HfN₂Ti in No. 123
functional: r²SCAN
a-axis resistivity at 300 K: 25 μΩ·cm
c-axis resistivity at 300 K: 21 μΩ·cm

Bi₄Sc₅Te in No. 87
functional: r²SCAN
a-axis resistivity at 300 K: 24 μΩ·cm
c-axis resistivity at 300 K: 25 μΩ·cm

Rh₂TaZn in No. 139
functional: r²SCAN
a-axis resistivity at 300 K: 41 μΩ·cm
c-axis resistivity at 300 K: 5.7 μΩ·cm

ScFe4Ga4Al4 in I4/mmm
functional: GGA-PBEsol
a-axis resistivity at 300 K: 19 μΩ·cm
c-axis resistivity at 300 K: 39 μΩ·cm

Ba₂Mg₅Zn₅ in No. 47
functional: r²SCAN
a-axis resistivity at 300 K: 17 μΩ·cm
resistivity ρ_b at T = 300 K: 40 μΩ·cm
c-axis resistivity at 300 K: 38 μΩ·cm

Ni₄ScSi in No. 65
functional: r²SCAN
a-axis resistivity at 300 K: 18 μΩ·cm
resistivity ρ_b at T = 300 K: 13 μΩ·cm
c-axis resistivity at 300 K: 15 μΩ·cm

La3Pt2CuIn3 in P-62m
functional: PBEsol+SOC
a-axis resistivity at 300 K: 85 μΩ·cm
c-axis resistivity at 300 K: 21 μΩ·cm

N₅Sc₈ in No. 166
functional: r²SCAN
a-axis resistivity at 300 K: 25 μΩ·cm
c-axis resistivity at 300 K: 240 μΩ·cm